Compound	Space group	Functional	Formation energy [eV atom⁻¹]
Pt5P5HS5Cl2	Pc, monoclinic	r²SCAN	-0.65
MoV4C4	I4/m, tetragonal	r²SCAN	-0.52
Sb2O3Cl3	R32, rhombohedral	r2SCAN+rVV10	-1.02
Be6Ge2SiO12	P-1, triclinic	r²SCAN	-2.65